Computed values

According to HSE06 hybrid DFT, the (001) surface of Ca2ScO3 (Immm) (9.9 Å film) has a computed band gap of 0.0 eV.

At the mBEEF level, the (100) Co₂NiAl surface (I-4m2) (7.3-Å-thick slab) shows a computed band gap of 0.0 eV.

According to r2SCAN meta-GGA, a two-dimensional structure of Y₂OBr₂ (C2/m) (2L) (remark: doubtful: the gap is so narrow that the bands may be crossed or inverted) has a computed band gap of 0.1 eV.

According to HSE06 hybrid DFT, the (10-10) Pd₂AuTe₆ surface (P-31m) (12.3-Å-thick slab) has a computed band gap of 0.0 eV.

At the r2SCAN meta-GGA level, the (100) AlB₂N₂P surface (I-4m2) (8.9-Å-thick slab) shows a computed band gap of 0.8 eV.

At the HSE06 hybrid DFT level, ZrNbSb (Fmmm) shows a computed band gap of 0.0 eV.

At the HSE12s level, GaSiSn2Bi2 (Pm) shows a computed band gap of 0.0 eV.

At the HSE06 hybrid DFT level, a sheet of Sc2BiSbTe6 (Pm) (2 layers) shows a computed band gap of 0.4 eV.